Computed values

- sigma-9 (114)[1$\bar{1}$0] symmetric tilt grain boundary in bcc W containing Ti, solute coverage of one atom per 0.85 nm²: r2SCAN (remark: not checked against measurements) ΔE$_{seg}$,FS from substitutional bulk W, minimum-energy site on either fracture surface, negative if bound -0.64 eV